CsRbOsO2F4 in Cm, monoclinic, +3% biaxial strain in the (001) plane, other dimensions held by r2SCAN meta-GGA -> static dielectric constant 10.5
Mg3CdAt8 in I-42m, tetragonal by r2SCAN+D3(BJ) (remark: doubtful) -> harmonic mean of the directional hole effective masses 1.314 m0